Calculated properties

formula; case; method; remark; isotropic ⁹¹Zr hyperfine coupling a [MHz]
monoclinic zirconium dioxide; Cr_Zr defect, charge +1, spin 1/2, about C1 symmetry, nucleus: Zr with 7 O at 2.03 to 2.30 Å, 3.13 Å from the atom with the most spin; DFT-HSE06; "hardly checked against measurements for such a metal; the isotropic part is numerically unsure by about 3 MHz; the isotropic part lacks core polarization"; -21.0